First-principles data

C-type AlP3O9 in Cc by r2SCAN meta-GGA => shear modulus 65 GPa, Young's modulus 149 GPa
orthorhombic MgRhP in Pnma by r2SCAN meta-GGA => shear modulus 59 GPa, Young's modulus 157 GPa
monoclinic Ca7Mn16BeAs16 in Pm by r2SCAN meta-GGA => shear modulus 36 GPa, Young's modulus 90 GPa
Hf6C5 in C2/m by r2SCAN meta-GGA => shear modulus 166 GPa, Young's modulus 394 GPa
orthorhombic V2TeO7 in P2_12_12_1 by r2SCAN meta-GGA => shear modulus 12 GPa, Young's modulus 31 GPa
rhombohedral PbMg3Ti4O12 in R-3 by r2SCAN meta-GGA => shear modulus 38 GPa, Young's modulus 93 GPa
tetragonal Cs2ZnO2 in I4/mmm by r²SCAN+rVV10 => shear modulus 9 GPa, Young's modulus 25 GPa
rhombohedral K2Ba5F12 in R-3m by r²SCAN+rVV10 => shear modulus 20 GPa, Young's modulus 54 GPa
InGa3O6 in P-1 by r2SCAN meta-GGA => shear modulus 70 GPa, Young's modulus 184 GPa
orthorhombic La3InO6 in Cmc2_1 by r²SCAN+rVV10 => shear modulus 46 GPa, Young's modulus 122 GPa
Sc2VO5 in P1 by r²SCAN+U => shear modulus 77 GPa, Young's modulus 202 GPa
Pd17Se15 in Pm-3m by DFT-LDA => shear modulus 32 GPa, Young's modulus 89 GPa
triclinic CrTi2O5 in P-1 by r²SCAN+U => shear modulus 93 GPa, Young's modulus 242 GPa
trigonal La2Cu3O2 in P-3m1 by r2SCAN meta-GGA => shear modulus 22 GPa, Young's modulus 60 GPa
trigonal Li2Y2Zr5N8 in P-3m1 by r2SCAN meta-GGA => shear modulus 128 GPa, Young's modulus 315 GPa
tetragonal Li6GeTe in I4_1/amd by r²SCAN+rVV10 => shear modulus 27 GPa, Young's modulus 64 GPa